formula; space group; system; theory; remark; result
gaseous Se(SMe)2; -; name: bis(methanethiolato)selenium; ωB97M-V without VV10//ωB97X-D3(BJ); -; electric dipole moment 0.92 D
tetragonal polymorph of HfO₂ (P42/nmc) with titanium replacing 6.25% of the host cations; -; lattice-matched to the polar phase's (001) plane under 0% biaxial strain, own minimum-energy orientation, cation disorder from a single Hf₃₀Ti₂O₆₄ SQS; DFT (LDA); "not checked against measurements; the tetragonal cell is distorted, and is tetragonal only on average"; "shortest axis of the pseudocubic unit cell 4.958 angstrom; b_pc (a_pc ≤ b_pc ≤ c_pc) 5.026 angstrom; largest pseudocubic lattice parameter 5.170 angstrom"
gas-phase negative ion formation via e⁻ + SiF₂(NCO) → SiF(NCO) + F⁻; -; -; B2GP-PLYP-D3(BJ)//ωB97X-D3(BJ); not checked against measurements; thermochemical onset at 0 K 1.31 eV
InAs; -; Ta_In, in the q = +2 charge state; DFT (r2SCAN); the host's gap nearly or wholly closes in this functional; isotropic on-site force constant of Ta 16.2 eV/Å²
AlMe3 adsorbed on GaN(0001), with OH on three in four of the top Ga atoms and H2O on the rest; -; molecular adsorbate, areal density 0.95 nm⁻²; HSE06-D3//r2SCAN+rVV10; "not checked against measurements; the slab has an unscreened polarization field; the surface is metastable, as it has a lower form; at best metastable, as a reacted form is lower in r2SCAN+rVV10"; adsorption energy relative to half a TMA dimer in the gas phase -0.84 eV
amorphous multicomponent oxide with In, Ga and Zn cations in a mole ratio of 3:1:2; -; "Zn atom (bonded to 4 O; 3.92 Å from the defect) at an O vacancy (charge +2; the missing O was bonded to 3 In and 1 Zn; nearest metals Zn at 1.9 Å, In at 2.3 Å, In at 2.4 Å, In at 2.6 Å and In at 3.4 Å)"; LAK on r2SCAN geometries; "such values missed their lab check; a learned potential made the glass; includes a lasting rearrangement of the glass"; ⁶⁷Zn quadrupolar coupling constant C_Q -30.7 MHz
hexagonal TaN; P6̄m2, hexagonal; Si diffusion via vacancies, substitutional on the Ta site, paired with V_Ta; DFT (r2SCAN); "this method missed its lab check; a structure wasn't relaxed in its final electronic state"; activation energy of diffusion at a fixed vacancy concentration 2.57 eV
Si-Si bond oxidation by H₂O₂ in water (silicon cluster model SiH₂(OH)-SiH₂SiH₃); -; multistep oxidation in 1 M etchant with 3 extra explicit solvent waters; ωB97M-V/SMD//B3LYP-D4; this method missed its lab check; "G(reactant complex) − G(separated reactants) at 25 °C 22.6 kJ/mol; Gibbs free energy difference ΔG at 25 °C of transition state 1 (Si-O formation accompanied by H transfer) with respect to the sum of the isolated reactants 76.0 kJ/mol; G(adduct intermediate) − G(separated reactants) at 25 °C 74.9 kJ/mol; Gibbs free energy change from the separate reactants to transition state 2 (Si–O bond formation, Si–Si and O–O bond rupture, H transfer) at 25 °C 107.3 kJ/mol; Gibbs free energy of the product complex relative to the separated reactants at 25 °C -504.4 kJ/mol"
cubic PtAl₂; Fm3̄m, cubic; CaF2 prototype, tensile axis ∥ [111], all other σ_ij = 0; DFT (r2SCAN); -; true tensile stress at 15% strain 13.9 GPa
gas-phase reaction InEt3 + NH3 → InEt2(NH2) + C2H6; -; -; ωB97M-V//PBE0-D3(BJ); "not checked against measurements; the barrier from the reactants' complex may be much higher"; "ΔH‡ (298 K), one step, relative to separated reactants 62.9 kJ/mol; single-step Gibbs energy of the transition state relative to separated reactants at 298 K and 1 bar 110 kJ/mol; single-step Gibbs energy of the transition state relative to separated reactants at 500 K and 1 bar 141 kJ/mol; single-step Gibbs energy of the transition state relative to separated reactants at 700 K and 1 bar 171 kJ/mol"
beta-Si3N4; P63/m; P on Si's site, net spin 0 μB at charge +1 and 1 μB at charge 0; HISS; "one charge is never the lowest (negative U); from an extrapolated curve; such barriers missed their lab check, and real ones can be far lower"; "classical electron capture barrier at charge +1 from the configuration coordinate diagram 0.01 eV; Marcus barrier for electron capture in charge state +1 0.04 eV; non-radiative hole-capture barrier by Marcus theory, starting from charge state 0 1.85 eV"
aqueous cleavage of the Si-O bond of Si(OH)2-O in the ring Si(OH)2O(Si(OH)2O) (a cluster model of strained SiO2) by HF; -; extra explicit waters: 3, etchant: 1 M, mechanism: associative; LC-ωPBE-D3(BJ)/SMD//B3LYP-D4; this method missed its lab check; "G(reactant complex) − G(separated reactants) at 25 °C 11.8 kJ/mol; Gibbs free energy difference ΔG at 25 °C of transition state 1 (Si-F formation accompanied by H transfer) with respect to the sum of the isolated reactants 28.2 kJ/mol; G(adduct intermediate) − G(separated reactants) at 25 °C -17.0 kJ/mol; Gibbs free energy of the product complex relative to the separated reactants at 25 °C -87.6 kJ/mol"
amorphous SiO₂ surface bearing 4.1 OH groups per nm²; -; "reaction O-H* + MoCl5 → O-MoCl4* + HCl at a full inhibitor layer of bis(dimethylamino)dimethylsilane (bound by SiMe2(NMe2)2 + H* → SiC4H12N* + C2H7N; 2.1 per nm²), less one molecule per cell,, 1.45 nm² supercell"; r2SCAN+rVV10; "not checked against measurements; one patch of a glass that a learned potential made; the reference layer relaxed to a lower form; the slab has a lower form"; "ΔE‡ relative to the separated reactants 0.01 eV; reaction barrier from the adsorbed state 0.82 eV; change in transition-state energy due to the inhibitor (inhibited − uninhibited, most favorable site on each) 0.43 eV; reaction energy to the adsorbed products, relative to the separated reactants -0.41 eV; reaction energy between isolated reactants and isolated products -0.09 eV"
surface reaction Al(CH₃)Cl_ads → AlCl_ads + CH₃_ads over Mo(321); -; -; harmonic transition-state theory on rev-vdW-DF2; this method missed its lab check on barriers; "log10 of the forward rate coefficient in s⁻¹ at 200 °C 10.5; log10 of the forward rate coefficient in s⁻¹ at 300 °C 10.8; log10 of the forward rate coefficient in s⁻¹ at 400 °C 11.1; base-10 logarithm of the per-site reverse rate constant in s⁻¹ at 300 °C and unit coverages 3.9"
bare Si(100), with buckled dimers (p(2×2)); -; "surface Si atom (bonded to H and 3 Si, and to B of the adsorbate; 0.5 Å below the adsorbate-free surface's top heavy atom) beside intact adsorbed BH3, coverage 0.85 per nm²"; r2SCAN on r2SCAN+rVV10 geometries; partly dissociated, with a bond stretched by over 18%; "net Bader charge of the silicon atom in the ground state 0.21 e; Bader charge of Si with the core hole (hole charge included) -0.75 e"
bare (111)-oriented gold surface; -; ordered monolayer of the thiol C7H8S (R-SH → RS* + ½ H2, R = benzyl), surface density 3.92 molecules per nm², 2 in each cell; rev-vdW-DF2; "without the metal adatoms that real thiolates bind; without the herringbone reconstruction"; "avg. no. of bonds to substrate 2 per molecule; mean bonding distance between sulfur in the molecule and gold in the surface 2.48 angstrom"
bare Ir(111); -; N atom (bonded to H, C and N) of intact adsorbed benzotriazole, coverage 0.98 per nm²; PBEsol ΔSCF on r2SCAN+rVV10 geometries; not checked against measurements; core-level N 1s binding-energy shift (relative to N bonded to H, C and N in gaseous benzotriazole, after adding the adsorbate-free surface's work function) -1.68 eV
gas-phase negative ion formation via e⁻ + RhH(CO)₂ → Rh(CO)₂⁻ + H; -; -; ωB97M-V//ωB97X-D3(BJ); "not checked against measurements; unsure, as CCSD(T) disagrees"; thermochemical onset at 0 K 1.11 eV
elementary step cyclo[CH₂CH₂CH₂CH₂CH]* ⟶ cyclo[CH₂CH₂CH₂CHCH]* + H* on the Ni-terminated (100) facet of δ-Ni₂Si in the cell setting b < a < c; -; -; r2SCAN+rVV10//rev-vdW-DF2; the same calculation in rev-vdW-DF2 missed its lab check; E_a from the adsorbed reactant 0.07 eV
reaction between adsorbed Al(CH₃CH(CH₂)CH₃)2 and adsorbed TiCl₄ yielding Al(CH₃CH(CH₂)CH₃)2Cl and TiCl₃ adsorbates on aluminum-terminated Al₃Ti(110); -; -; harmonic transition-state theory on rev-vdW-DF2; "this method missed its lab check on barriers; further bonds break past the saddle"; "common logarithm of the rate constant of the forward reaction in s⁻¹ per site, at 200 °C and unit coverages 5.7; common logarithm of the rate constant of the forward reaction in s⁻¹ per site, at 300 °C and unit coverages 6.9; common logarithm of the rate constant of the forward reaction in s⁻¹ per site, at 400 °C and unit coverages 7.7; base-10 logarithm of the per-site reverse rate constant in s⁻¹ at 300 °C and unit coverages 9.5"
gas-phase reaction Ti(MeCp)(NMe2)3 → Ti(MeCp)(NMe2)2 + NMe2; -; -; ωB97M-V//PBE0-D3(BJ); "not checked against measurements; unsure, as CCSD(T) disagrees"; "bond dissociation enthalpy at 298 K 256.3 kJ/mol; Gibbs free energy of reaction at 298 K and 1 bar 196 kJ/mol; Gibbs free energy of reaction at 500 K and 1 bar 155 kJ/mol; Gibbs free energy of reaction at 700 K and 1 bar 115 kJ/mol"
the gas-phase dissociation GeHBr3⁻ → GeBr3 + H⁻; -; -; ωB97M-V//ωB97X-D3(BJ); not checked against measurements; 0 K dissociation energy 4.10 eV
unmodified TiN (100) surface; -; ordered monolayer of the phosphonic acid C11H25O3P (R-PO(OH)2 → RPO3H* + ½ H2, R = undecyl), surface density 3.74 molecules per nm², 1 in each cell; rev-vdW-DF2; "this kind of calculation missed its lab check; such tilts were far too large"; chain tilt angle from the surface normal 50 deg
2H-MoTe₂; -; Ta_Mo; hybrid DFT (HSE06); -; "closest tantalum–tellurium distance, charge state 0 2.74 angstrom; off-center displacement of Ta (charge state 0) 0.01 angstrom"
otherwise H-passivated GaN(0001) slab in which one Sc replaces the nearest like top-layer atom not bonded to the reactive site; -; reaction CH3* + H* → CH4(g) (recombinative desorption) at two neighbouring top atoms (Ga-CH3 and Ga-H), 75% H coverage of the top-layer atoms, lateral cell area 1.05 nm²; r2SCAN+rVV10; the surface rearranged as it relaxed; "transition-state Bader charge of the reacting H atom 0.08 e; transition-state Bader charge of the reacting C atom -0.44 e"
gas-phase reaction NiCl2 + H2 → NiHCl + HCl; -; -; transition-state theory on PBE0-D3(BJ)//ωB97M-V; "not checked against measurements; the saddle lies below the separated products; oxidative addition wasn't searched"; "lg(k′/s⁻¹) at 200 °C and 100 Pa coreactant partial pressure, pseudo-first-order -5.9; lg(k′/s⁻¹) at 300 °C and 100 Pa coreactant partial pressure, pseudo-first-order -3.8; lg(k′/s⁻¹) at 400 °C and 100 Pa coreactant partial pressure, pseudo-first-order -2.4"
CF₃/Ru(0001) adsorption system; -; -; optB88-vdW//rev-vdW-DF2; the same calculation in rev-vdW-DF2 missed its lab check; formation energy taking HF(g), CH₄(g) and H₂(g) as reference states 2.00 eV
Cd-substituted Pbca Hf₀.₅Zr₀.₅O₂ (antipolar orthorhombic), Cd/(all cations) = 6.25%, compensating O vacancy site fraction = 3.12%; -; zero stress, one Hf₁₅Zr₁₅Cd₂O₆₂ special quasirandom structure (SQS); DFT (PBEsol); not checked against measurements; energy above the polar orthorhombic phase (Pca2_1) -16.7 meV per formula unit
single O adatom on a freestanding 1T-ZrS₂ monolayer; -; -; r2SCAN+rVV10; "the same atoms are lower as another defect; such values missed their lab check"; "(0/+) level relative to the valence band maximum -0.02 eV; (0/+) level's depth below the conduction band minimum 1.55 eV; charge-state transition energy E(+1/0) on the absolute vacuum scale -6.82 eV; (2-/0) level relative to the valence band maximum 1.71 eV; (2-/0) level's depth below the conduction band minimum -0.17 eV; charge-state transition energy E(0/-2) on the absolute vacuum scale -5.09 eV"
wz-AlN:Mg,Zr with 8.33% Mg and 8.33% Zr as percentages of all cation sites; -; (0001) thin film under -2% biaxial strain, one quasirandom Al₄₀Mg₄Zr₄N₄₈ supercell; DFT (LDA); not checked against measurements; "a-axis length 3.095 angstrom; c 5.044 angstrom"
cubic ZrN; Fm3̄m, cubic; bound H–vacancy pair, with the vacancy on the Zr site,, H adjacent to 1 N, relative to the defect-free crystal and gas-phase H₂, pure Zr as reservoir for the removed Zr; r2SCAN+rVV10 on rescaled r2SCAN geometries; not checked against measurements; "solution energy without ZPE correction 3.44 eV; E_sol incl. r2SCAN ZPE 3.58 eV"
Pca2₁ HfO₂ with 6.25% Al on cation sites, compensated by vacancies on 1.56% of O sites; -; (001) thin film under +2% biaxial strain, one quasirandom Hf₃₀Al₂O₆₃ supercell; HSE06 on r2SCAN+rVV10 geometries; not checked against measurements; calculated band gap (counting any defect levels) 5.3 eV